With HSE06, we obtain for the (0001) surface of Mg2In7 (space group P-31m) (14.6 Å film) a calculated electronic band gap of 0.00 eV.